Calculated properties

compound  symmetry  case  theory  remark  result
gaseous CoCp(CO)(NMe3)  -  name: carbonyl(cyclopentadienyl)(trimethylamine)cobalt  binary-encounter-Bethe (BEB) theory on G0W0 levels//ωB97X-D3(BJ)  not checked against measurements; a ground state's spin is unsure  total ionization cross section at an incident electron energy of 50 eV 29.1 Å²; total ionization cross section at an incident electron energy of 70 eV 31.3 Å²; total ionization cross section at an incident electron energy of 100 eV 31.1 Å²; total ionization cross section at an incident electron energy of 200 eV 25.7 Å²; total ionization cross section at an incident electron energy of 500 eV 15.7 Å²; total ionization cross section at an incident electron energy of 1000 eV 9.73 Å²
monoclinic Ga2O3  -  substitutional sulfur impurity at the oxygen site paired with a gallium vacancy, with the Ga site 4-coordinated by O (⟨d⟩ = 1.84 Å) and the O site 3-coordinated by Ga (⟨d⟩ = 1.87 Å), net spin moment 0 μ_B at q = +1, 1 μ_B at q = 0  HSE06  one charge is never the lowest (negative U); the same atoms are lower as another defect; it has rearranged away from the named sites; the host also self-traps holes; such values missed their lab check  luminescence band width at 0 K for capture of a hole by the defect with charge 0 0.55 eV
amorphous mixed oxide of indium, gallium and zinc in the atomic proportions 10:1:1  -  O atom (bonded to 4 In at 2.10 to 2.29 Å), no defects, quench #7  r2SCAN  such values missed their lab check; a learned potential made the glass  ¹⁷O NMR quadrupolar coupling parameter C_Q 1.62 MHz; EFG asymmetry parameter η 0.79
IrCl3 adsorbed on Ir(111) precovered with 7.8 NH per nm²  -  1.03 nm² cell  rev-vdW-DF2  this method missed its lab check on clean surfaces; the layer rearranges into a higher form than its reference, and a lower one may exist; an adsorbed state may be short-lived; it may split as it lands; the layer has a lower arrangement that the search missed  shift in adsorption energy vs. the clean surface (positive if weaker) 0.45 eV
reaction TiCpCl3* → Ti(cyclo[CCHCHCHCH])Cl3* + H* on Al-terminated γ-TiAl(110) precovered with 7.3 Cl per nm²  -  in-plane cell area 1.37 nm²  rev-vdW-DF2  this method missed its lab check on clean surfaces' barriers; the surface itself rearranges; counts from the reactant's rearranged layer; the top may be too high, as its layer is in a higher form than the reactant's; the search may have missed a lower arrangement of the layer; may include a further rebuilding of the surface; the layer is metastable; any barrier to entering the layer is left out  TS energy vs. gas-phase reactant 0.21 eV
a free-standing (001) film of 6 cation layers cut from tetragonal (P42/nmc) Hf0.5Zr0.5O2  -  indexed on a 3.6 × 3.6 × 5.2 Å cell, Hf and Zr in alternate planes, with 1 HCl taken up on each face per 26 Å² cell  r2SCAN+rVV10  not checked against measurements; the film left that phase as it relaxed, and what it became depends on the search; the bare film is only metastable  [E(slab + n HCl) − E(bare slab) − n E(HCl)]/n -2.070 eV
Ge-centred dangling bond with Si₂Ge back-bonds near the SiO2/Si0.5Ge0.5(001) interface with Si0.5Ge0.5 at its own relaxed lattice constant  -  0.5 Å into the Si0.5Ge0.5 from interface 2, total charge 0, reaction: Ge-H → H in one of that atom's back bonds  r2SCAN + transition-state theory with a kT/h prefactor  one path at one site in one model; the same calculation in HSE06 missed its lab check  decadic logarithm of the forward rate constant in 1/s, corrected for zero-point energy, at 125 °C -4.3; decadic logarithm of the forward rate constant in 1/s, corrected for zero-point energy, at 400 °C 3.0
initially unpassivated rhodium (111) surface with sulfur adsorbed to an areal density of 4.0 atoms/nm²  -  reaction S(g) → S(surface), surface area of 0.75 nm² per cell  r2SCAN+rVV10  this method missed its lab check; r2SCAN+rVV10's magnetism here may be an artefact  avg. reaction energy, zero to current coverage -5.70 eV
AlN(10-10) with 1 ML NH2 atop surface Al and 1 ML H atop surface N (one per site)  -  band of the scissor of NH2 bonded to Hf (mixed with the scissor of NH2 bonded to Al; 3 modes per cell) at the reacting site before the step N-H* + N-Hf(NH2)3* → (N)2Hf(NH2)2* + NH3 (earlier: HfCl4 binds at N-H and loses Cl as HCl, then NH3 replaces the grafted group's Cl with NH2, releasing HCl (three times)), in-plane cell area of 0.9 nm²  PBEsol  not checked against measurements; another conformer than in r2SCAN+rVV10  per-cell infrared absorption intensity for light polarized normal to the surface 22 km/mol
amorphous ternary oxide containing indium and zinc in a mole ratio of 1 to 2  -  H atom (of a hydroxyl; nearest O at 0.971 and 2.00 Å; its O has Zn at 2.01 Å (which has 5 O), In at 2.16 Å (6 O)) at interstitial H (charge -1; as a hydroxyl; nearest metals Zn at 2.2 Å, In at 2.5 Å, Zn at 2.5 Å, Zn at 2.6 Å and Zn at 2.7 Å)  HSE06 on r2SCAN geometries  such values missed their lab check, which had only other elements; a learned potential made the glass; it may ionize in a larger cell; metals trap two of the electrons, and in HSE06 such forms are almost never as stable as charge +1; includes a lasting rearrangement of the glass  ²H NMR quadrupolar coupling parameter C_Q 0.274 MHz; EFG asymmetry parameter η 0.05
InGaZnO4  P2/m  Zn on Ga's site next to a vacancy of O, Ga and Zn ordered in rows, charge 0, spin 1/2, on the O site with 2 Ga and 2 Zn at a mean 1.99 Å, about Cs symmetry, nucleus: In with 6 O at 2.15 to 2.23 Å, 3.56 Å from the atom with the most spin, mean of 2 alike  HSE06  this charge is never the stable one; the isotropic part lacks core polarization  principal ¹¹⁵In hyperfine coupling constant of smallest magnitude 62.3 MHz; intermediate-magnitude principal value of the ¹¹⁵In hyperfine tensor 62.6 MHz; ¹¹⁵In HFC tensor principal value of greatest magnitude 66.1 MHz
c-In2O3  -  substitutional carbon impurity at the oxygen site paired with a substitutional tin impurity at the indium site, charge 0, spin 1/2, on the In site with 6 O at a mean 2.18 Å, about C1 symmetry, nucleus: In with 1 C at 2.15 Å and 5 O at 2.19 to 2.29 Å, 2.15 Å from the atom with the most spin  DD-PBE0 on HSE06 geometries  -  ¹¹⁵In nuclear quadrupole coupling constant -334 MHz; spin-up minus spin-down electron count in the atom's Voronoi cell 0.002 electrons